Computed values

r2SCAN+rVV10 predicts that InHgSeBr [P3m1] has an energy separation ΔE to the next valence band of 0.67 eV.
r2SCAN+rVV10 gives BaPbIn2Br6 [R3] an energy separation ΔE to the next valence band of 0.08 eV.